crystal & system & method & remark & result \\
\hline
gaseous P(NMe2)2 & name: bis(dimethylamido)phosphorus & ωB97X-D3(BJ) & - & E$_{ZPE}$ 4.523 eV \\
wurtzite AlN with La on 33.3% of the cation sites & (0001) film at +1% biaxial strain, one quasi-random Al32La16N48 cell & r2SCAN+rVV10 & not checked against measurements & static k value perpendicular to the c-axis at fixed strain 16.18; ε$_{∥}$(0) for E ∥ c at fixed strain 18.16 \\